First-principles data

AgPS (space group Pnma), +2.4% biaxial strain in (001), no Poisson relaxation / GGA-PBEsol / density of states within about 0.4 eV of the Fermi level: 0.079 states/eV per atom / energy relative to the unstrained cell: 9.793 meV/atom / mean in-plane stress, positive in tension: 3.066 GPa
Zn3Ag2CuPd6 (space group P-1) / GGA-PBEsol / density of states within about 0.4 eV of the Fermi level: 0.451 states/eV per atom / shear modulus (Hill average): 44.96 GPa / Young's modulus (Hill average): 123.5 GPa / highest zone-centre vibration of the computed cell: 236.1 cm⁻¹ / energy of mixing from Pd2CuZn and Pd2AgZn in the C2/m structure: 5.991 meV/atom / Poisson's ratio (Hill average): 0.373
Sc4AsSb2Bi (space group P2/m) / LDA / density of states within about 0.4 eV of the Fermi level: 0.229 states/eV per atom
W / HSE / density of states within about 0.4 eV of the Fermi level: 0.330 states/eV per atom